Computed values

RbCs3KF5 (Cm) by HSE06 → transverse elastic wave velocity in the polycrystal 1.696 km/s, Debye characteristic temperature from elastic data 192.1 K
Al2 Au1 Cu1 S4 (I-4, tetragonal) by PBEsol → transverse elastic wave velocity in the polycrystal 2.184 km/s, Debye characteristic temperature from elastic data 274.3 K
Al4 Ge1 Li4 Si3 (P-43m, cubic) by PBEsol → transverse elastic wave velocity in the polycrystal 4.747 km/s, Debye characteristic temperature from elastic data 602.7 K
CuAgCdSiSe2Te2 (P1) by PBEsol → transverse elastic wave velocity in the polycrystal 1.817 km/s, Debye characteristic temperature from elastic data 205.4 K